DFT results

r²SCAN+rVV10 gives NaIn5Se4S4 (F-43m, No. 216) a bulk modulus K of 58 GPa. r²SCAN predicts that UCo2Ge2 (C2/m) has a total magnetic moment per atom of 0.00 μB/atom.